1. amorphous Si74Te26 oxide: r²SCAN with HSE06's shift (remark: a learned potential made the glass) calculated Tauc bandgap Eg 4.148 eV, index of refraction at 633 nm 1.652